Computed values

| formula | symmetry | system | functional | remark | formation energy [eV per atom] |
|---|---|---|---|---|---|
| Ta2AlC MAX phase | P63/mmc | - | DFT-PBEsol | - | -0.59 |
| Ni2AsSe2 | P63/mmc | sheet, 1 layer | SCAN+rVV10 | doubtful: it includes the strain energy of another functional's geometry | -0.29 |
| orthorhombic La₄Ti₂Zn₂BiAs₃O₄ | Fmm2 | - | DFT-r2SCAN | - | -2.05 |
| NbRh5In4 | P4/mmm | - | DFT-HSE06 | doubtful: it includes the strain energy of another functional's geometry | -0.62 |
| rhombohedral HfBiTe | R3̄m | sheet, 1 layer | MACE-MPA-0 (machine-learned potential) | doubtful: it includes the strain energy of another functional's geometry | -0.37 |
| rhombohedral InGaNAs | R3m | - | DFT (LDA) | doubtful: it includes the strain energy of another functional's geometry | -0.06 |
| tetragonal Sr₄AgPtPd₆Al₈ | I4̄2m | - | DFT-PBEsol | - | -0.70 |
| tetragonal Cs₆KNaS₄ | I4̄2m | - | BEEF-vdW | - | -1.04 |
| monoclinic Zr₃US₄Se₄ | Pm | - | DFT-PBEsol | - | -1.38 |
| tetragonal Ti₆NbVCo₈ | I4/mmm | - | PET-OMat-S (machine-learned potential) | - | -0.31 |
| orthorhombic SnGe₃Te₄ | Cmc2₁ | - | DFT (LDA) | doubtful: it includes the strain energy of another functional's geometry | -0.09 |
| monoclinic Y₈FeGa₂ | C2/m | - | DFT-HSE06 | doubtful: it includes the strain energy of another functional's geometry | -0.15 |
| hexagonal InVSe₂ | P6̄m2 | - | DFT-PBEsol | - | -0.62 |
| monoclinic Sn₄Se₃S₂ | Cm | - | DFT-HSE06 | doubtful: it includes the strain energy of another functional's geometry | -0.32 |
| trigonal La₂Pt₆Zn | P3̄m1 | - | BEEF-vdW | doubtful: it includes the strain energy of another functional's geometry | -0.89 |
| orthorhombic Cs₂ZnCl₂F₃ | Cmmm | - | DFT-r2SCAN | - | -2.20 |
| orthorhombic BaCu₂HfSe₄ | I222 | - | OFR2 | doubtful: it includes the strain energy of another functional's geometry | -1.05 |
| monoclinic Sb₄STe₅ | C2/m | sheet, 1 layer | rVV10 | - | -0.07 |
| monoclinic BaSr₃Hf₂Se₈ | Pm | - | MACE-MPA-0+D3(BJ) (machine-learned potential) | - | -1.70 |
| monoclinic Ni₃PdGe₄ | Cc | - | MACE-MPA-0 (machine-learned potential) | - | -0.32 |
| Sc5SiSe4 | I4/m | - | PET-OMAD-S (machine-learned potential) | - | -1.56 |
| rhombohedral Ta₃V₃CrGa | R3 | - | AM05 | doubtful: it includes the strain energy of another functional's geometry | -0.06 |
| monoclinic AgIn₂Te₃I | Cm | - | DFT-HSE06 | doubtful: it includes the strain energy of another functional's geometry | -0.47 |
| monoclinic Hf₂Mo₂C₃ | C2/m | - | vdW-DF3-opt2 | doubtful: it includes the strain energy of another functional's geometry | -0.66 |
| LaCN2F | Cmcm | - | DFT-HSE06 | - | -1.78 |
| MgScMoO4 | Imma | - | DFT-HSE06 | - | -2.56 |
| MoNi2Si3 | R3m | - | DFT-PBEsol | - | -0.31 |
| tetragonal KTlCl₄ | I4₁/a | - | DFT-r2SCAN | - | -1.35 |
| hexagonal TiGe₂ | P6₂22 | - | PET-MAD-S 1.6 (machine-learned potential) | - | -0.38 |
| trigonal Nb₄Ga₂BC | P3̄1m | - | SevenNet-l3i5 (machine-learned potential) | - | -0.53 |
| Ca3Ni7Si2 | R-3m | - | DFT-HSE06 | doubtful: it includes the strain energy of another functional's geometry | -0.35 |
| NiHfAs2 | Pnma | - | DFT-PBEsol | - | -0.70 |